Computed values

monoclinic MgHg2S3 (space group Cm, no. 8) by DFT (LDA) -> formation energy per atom -0.84 eV/atom
monoclinic K2IrCl2Br4 (space group C2/m, no. 12) by WC (remark: doubtful: it includes the strain energy of another functional's geometry) -> formation energy per atom -1.12 eV/atom
Pb6SnSe2Te5 (space group I4mm) by BEEF-vdW (remark: doubtful: it includes the strain energy of another functional's geometry) -> formation energy per atom -0.43 eV/atom
triclinic CoPtSe4 (space group P1, no. 1) by hybrid DFT (HSE06) (remark: doubtful: it includes the strain energy of another functional's geometry) -> formation energy per atom -0.38 eV/atom
monoclinic CaBi2O4 (space group C2/m, no. 12) by SevenNet-l3i5+D3(BJ) (machine-learned potential) -> formation energy per atom -1.81 eV/atom
monoclinic HfSn4S9Se (space group Cm, no. 8) by SG4 (remark: doubtful: it includes the strain energy of another functional's geometry) -> formation energy per atom -0.61 eV/atom
monoclinic TaNb3Ru5Co (space group Cm, no. 8) by DFT-PBEsol -> formation energy per atom -0.23 eV/atom
orthorhombic Ti2TaRu3 (space group Cmmm, no. 65) by GAM (remark: doubtful: it includes the strain energy of another functional's geometry) -> formation energy per atom -0.59 eV/atom
PbZrO3 (space group Pbam) by DFT-PBEsol -> formation energy per atom -2.54 eV/atom
Bi3Sb3S4Te5 (space group P1) by DFT (LDA) (remark: doubtful: it includes the strain energy of another functional's geometry) -> formation energy per atom -0.22 eV/atom
monoclinic Ag2Zn3Ga2 (space group C2/m, no. 12) by DFT (r2SCAN) -> formation energy per atom 0.06 eV/atom
triclinic In3AlN2AsP (space group P1, no. 1) by DFT-PBEsol -> formation energy per atom -0.09 eV/atom
monoclinic Sr2ZnNAs (space group P21/m, no. 11) by DFT (r2SCAN) -> formation energy per atom -0.99 eV/atom
In2NSb (space group Pmc21) by DFT (r2SCAN) -> formation energy per atom 0.05 eV/atom
monoclinic Pt2ZnSi2 (space group C2/m, no. 12) by optB88-vdW (remark: doubtful: it includes the strain energy of another functional's geometry) -> formation energy per atom -0.39 eV/atom
monoclinic In3Ga2PAs4 (space group Cm, no. 8) by DFT (LDA) (remark: doubtful: it includes the strain energy of another functional's geometry) -> formation energy per atom -0.26 eV/atom
orthorhombic ZrNbFe2P2 (space group Pmn21, no. 31) by DFT (LDA) (remark: doubtful: it includes the strain energy of another functional's geometry) -> formation energy per atom -1.16 eV/atom
tetragonal La4Ni3Sb8 (space group P-4m2, no. 115) by DFT (r2SCAN) -> formation energy per atom -0.89 eV/atom
orthorhombic Ba2SrGe6 (space group Immm, no. 71) by DFT (r2SCAN) -> formation energy per atom -0.53 eV/atom
Sc2C (space group R-3m) by DFT (r2SCAN) -> formation energy per atom -0.64 eV/atom
Mg2Rh2Si (space group P4/mbm) by OFR2 (remark: doubtful: it includes the strain energy of another functional's geometry) -> formation energy per atom -0.62 eV/atom
tetragonal Hf2AgCu (space group P4mm, no. 99) by BLYP (remark: doubtful: it includes the strain energy of another functional's geometry) -> formation energy per atom -0.10 eV/atom
orthorhombic TaNb2Mo3 (space group Amm2, no. 38) by WC (remark: doubtful: it includes the strain energy of another functional's geometry) -> formation energy per atom -0.10 eV/atom
tetragonal Y3Pd2 (space group P4/mbm, no. 127) by optB88-vdW (remark: doubtful: it includes the strain energy of another functional's geometry) -> formation energy per atom -0.78 eV/atom